Calculated properties

Compound  Case  Theory  Remark  Result
C on N's site with added H near the interface of Al2O3 on GaN(0001)  1.5 Å deep in GaN, interface 1, Ga-face (0001) GaN/Al₂O₃  HISS  one site in one model; its depth differs with its charge; not checked against measurements  passivation reaction energy (negative if exothermic) exchanging atoms with H2 molecules (Fermi level at mid-gap of GaN) -0.72 eV
Re2 cluster adsorbed on clean GaN(101̄0)  without surface reaction  DFT-PBEsol  the same calculation in r2SCAN+rVV10 missed its lab check; rests on an intact structure that is metastable against reacting with the surface  energy of the heaped or upright form less the flat-lying form 1.28 eV
N on O's site with added F near the interface of amorphous HfO2 on amorphous In2O3  2.3 Å into the amorphous In2O3 from interface 1  HISS  one site in one model; a metastable level in HSE06; includes a wider rearrangement of the stack; an unsure charge correction; its depth differs with its charge; the same calculation in HSE06 missed its lab check  transition level above valence band of amorphous In2O3 (+6/+5) 1.88 eV
adsorbate-free rutile-type TiO₂(110)  ordered monolayer of the phosphonic acid C11H26NO3P (R-PO(OH)2 → RPO3H* + H*, R = 11-aminoundecyl, H* on a surface anion), packing density 2.61 molecules/nm², 1 per supercell  optB88-vdW on rev-vdW-DF2 geometries  not checked against measurements; sensitive to the slab's thickness  reaction energy per molecule (from the uncoated surface and the gas, negative if favourable) -4.01 eV